Simulation summary

* MoWO6 [P4mm], neutral O interstitial, 32-atom cell: r2SCAN net spin magnetisation per cell 2 μ_B, largest local magnetic moment (spin contribution) 1.497 μ_B
* rock-salt TiN [Fm-3m]: BLYP density of electronic states g(E) within roughly 0.2 eV on either side of the Fermi level 0.425 states/eV per atom, average Fermi velocity 6.909 10⁵ m/s
* WTe2 [Pmn21]: r2SCAN+D3(BJ) formation enthalpy -0.12 eV per atom [experiment: formation enthalpy -38 kJ/mol (single crystal, 298.15 K, fluorine combustion calorimetry)]
* (11-20) FeCoSi4 surface [R-3m, #166], d_slab = 5.7 Å: PBE (remark: doubtful) average nearest-neighbor distance ⟨dNN⟩ 2.290 angstrom, distance between the top and bottom atomic planes of the slab 3.931 angstrom, minimum interatomic distance 2.260 angstrom
* Al2SbP [P-4m2, #115], neutral antisite aluminum on the antimony sublattice, simulation box of 32 atoms: PBE average outward relaxation of the first-neighbor shell around the defect -0.059 angstrom, largest host-atom relaxation distance 0.183 angstrom
* TaMoGe2Si2, (100) film, about 8 Å thick, orientation given in the ordered crystal's axes, with titanium in place of the outermost germanium: PBE density of electronic states g(E) within roughly 0.2 eV on either side of the Fermi level 0.668 states/eV per atom
* Ga2AlAs3 [I-4m2], (100) surface, 10.2 Å film: LAK ionization potential 5.39 eV
* (11-20) RbLiO surface [P6_3/mmc, #194], d_slab = 5.1 Å: LDA surface formation energy 0.54 J/m^2